Computed values

PBEsol, at the ground state's structure gives Sr2Si5N8 (Pnma) an estimated depth of the Ce³⁺ 5d level below the conduction band edge of 1.07 eV.

r²SCAN+rVV10 predicts that a (10-10)-oriented InGa3S5 surface (R32) has a VBM depth below vacuum of 5.3 eV.

r²SCAN+rVV10 gives the (001) surface of Ca4SnSe5 (I4/m) a VBM depth below vacuum of 4.7 eV.

r2SCAN gives Na4LiCu5O6F2 (P21/m) a theoretical density of 4.40 g/cm^3, a signed distance to the hull of all other phases (positive above) of 35 meV per atom, an E_coh of 3.92 eV atom⁻¹ and a N(E_F) of 0.13 per eV per atom.

r²SCAN+U gives Sr3Ru4O16 (P-4) (remark: the magnetic order is undecided) a net magnetization of 0.1 Bohr magnetons per atom.

the study of adsorption in BEEF-vdW (on RPBE's structures) predicts that a (10-2)-oriented Pd5Se4 surface (P2_1/c) (slab: large) has a standard deviation of the carbon adsorption energy over the BEEF-vdW ensemble of 0.30 eV, a Bayesian error estimate for the CH3 adsorption energy (BEEF-vdW) of 0.12 eV and a BEEF-vdW ensemble spread of the difference between the C* and CH3* binding energies of 0.36 eV.

r2SCAN predicts that the (110) surface of BeSiP2 (I-42d) has a VBM depth below vacuum of 5.8 eV.

r2SCAN gives RbCa2La2BiFe2TiO12 (P-1) (remark: the magnetic order is undecided) a net magnetization of 0.2 Bohr magnetons per atom.

revTPSS gives Pt4ZnAl4Si3 (R3m) a formation energy per atom of -0.6 eV atom⁻¹.

r2SCAN gives a (111)-oriented LaPaO4 surface (P4/mmm) a semilocal EA of 3.51 eV and an ionization energy (IE) calculated with a semilocal XC functional of 6.19 eV.

r2SCAN gives ordered GeTe0.4S1.6 (I-4) a theoretical density of 3.60 g/cm^3, a signed distance to the hull of all other phases (positive above) of 30 meV per atom and an E_coh of 3.47 eV atom⁻¹.

r2SCAN predicts that Pb4ZnBeSi4O14 (P-4) has a formation energy per atom of -2.3 eV atom⁻¹.

r²SCAN+rVV10 gives the (101) surface of Rb3CrSe4 (Pnma) a specific surface energy of 0.3 J/m2.

r²SCAN+rVV10 gives a (110)-oriented K4Na4Tl3InAl4F24 surface (P-42m) (remark: about 1.3 eV less on a face of like energy) a semilocal EA of 1.18 eV and an ionization energy (IE) calculated with a semilocal XC functional of 6.01 eV.

r²SCAN+rVV10 gives a (110)-oriented PbSn3Te4 surface (Pm-3m) a specific surface energy of 0.4 J/m2.

a hydrogen-like model (on r²SCAN+rVV10's band mass) predicts that the H_i defect in CdAs2O6 (P6_3/mcm) (remark: a hydrogen-like estimate) has a distance of the deepest charge transition level from the closer band edge, calculated with DD-RSH-CAM of 0.04 eV and an E_C − E_D of interstitial hydrogen (DD-RSH-CAM) of 0.04 eV.

r²SCAN+rVV10 gives a (100)-oriented Rh4AgIn5 surface (P4/m) a specific surface energy of 1.4 J/m2.

r²SCAN, against HSE06's band edges predicts that O vacancy in SrTa6O16 (Amm2) has an ionization energy of the deepest defect level, measured from the nearer band edge of 0.67 eV.

r2SCAN predicts that Al2W3N6 (P6_3/mcm) has a calculated energy gap of 0.5 eV.

PBEsol, at the ground state's structure predicts that NaLaSiO4 (Pnma) has an estimated depth of the Ce³⁺ 5d level below the conduction band edge of 0.09 eV.

r2SCAN gives Mo2SiO6 (Pbcn) (no spin) a calculated energy gap of 0.2 eV.

r2SCAN gives V3Ni10Zn (C2/m) a net magnetization of 0.0 Bohr magnetons per atom.

r2SCAN predicts that Al14Si3N18 (P3m1) has a K_0 of 198 GPa.

r2SCAN gives Th2Ge2SiTe (Cmm2) a formation energy per atom of -0.9 eV atom⁻¹.

r2SCAN gives SrFe7Sc15InS32 (R3m) a K_0 of 77 GPa.

HSE06 gives Cs3Rb(SO4)Te (Pmc2_1) a calculated energy gap of 3.2 eV.

HSE06 gives oxyapatite (Ca10O(PO4)6) a calculated minimum direct band gap of 4.42 eV.

r²SCAN+rVV10 gives a (100)-oriented beta-SeO2 surface a specific surface energy of 0.4 J/m2.

HSE06 gives Mg5V4O9 (P-31m) a calculated energy gap of 2.9 eV.

r²SCAN+rVV10 predicts that BaSrZnTeO6 (F-43m) has a V/N of 13 A^3/atom.

r²SCAN+rVV10 gives KNbTe2 (R3m) a calculated energy gap of 0.8 eV.

r2SCAN predicts that SnHPO3 (P-3) has a net magnetization of 0.0 Bohr magnetons per atom.